{"formula": "Ca5Ag (110) surface", "sg": "P4/mmm", "case": "10.6 Å thick film", "xc": "r2SCAN+SOC", "work function φ [eV]": 2.80}